dried amorphous SiO2, with strained, exposed Si and 1.4 free OH per nm², SiH3Cl adsorbed, 1.45 nm² cell; optB88-vdW//r²SCAN+rVV10 (remark: not checked against measurements; one patch of a glass that a learned potential made; the slab has a lower form); molecular adsorption energy (negative if bound): -0.56 eV
non-crystalline Si3N4 with 4.3 surface NH2 and 4.3 surface NH per square nanometer, MoO2Cl2 adsorbed on a full inhibitor layer of pinacolborane (bound by HBpin + H* → BC6H12O2* + H2; 1.7 per nm²), 1.16 nm² supercell; rev-vdW-DF2//r²SCAN+rVV10 (remark: not checked against measurements; one patch of a glass that a learned potential made; the slab has a lower form); molecular adsorption energy (negative if bound): -0.62 eV
bare Co(0001) surface, tetrakis(dimethylamido)titanium adsorbed, 0.84 nm² supercell; optB88-vdW//r²SCAN+rVV10 (remark: not checked against measurements; crowded by its periodic images); molecular adsorption energy (negative if bound): -1.93 eV
bare Cu(111) surface, tricarbonyl(trimethylenemethane)ruthenium adsorbed on a full inhibitor layer of ethanethiol (bound by EtSH → C2H5S* + ½ H2; 6.1 per nm²), 1.48 nm² supercell; optB88-vdW//r²SCAN+rVV10 (remark: not checked against measurements); molecular adsorption energy (negative if bound): -0.41 eV
amorphous HfO2 with 6.7 OH/nm², tetrakis(dimethylamido)hafnium adsorbed on a full inhibitor layer of hexamethyldisilazane (bound by SiMe3(NHSiMe3) + H* → SiC3H9* + SiC3H11N; 2.5 per nm²), 1.19 nm² supercell; ωB97M-V//r²SCAN+rVV10 (remark: not checked against measurements; one patch of a glass that a learned potential made); molecular adsorption energy (negative if bound): -0.92 eV
Si(100)-(2×1), with one Cl on each dimer atom, Ge2H6 adsorbed, 1.18 nm² cell; ωB97M-V//r²SCAN+rVV10 (remark: not checked against measurements); molecular adsorption energy (negative if bound): -0.29 eV
amorphous Ta2O5 with 4.7 OH/nm², pyridine adsorbed, 1.27 nm² supercell; ωB97M-V//r²SCAN+rVV10 (remark: not checked against measurements; one patch of a glass that a learned potential made; the slab has a lower form); molecular adsorption energy (negative if bound): -1.52 eV
TiN(100) (clean surface), tricarbonyl(cycloheptatriene)molybdenum adsorbed on a full inhibitor layer of butanal (bound by butanal → C4H7O* + ½ H2; 5.6 per nm²), less one molecule per cell,, 1.78 nm² supercell; rev-vdW-DF2//r²SCAN+rVV10 (remark: not checked against measurements; its electronic state is in doubt); molecular adsorption energy (negative if bound): -0.48 eV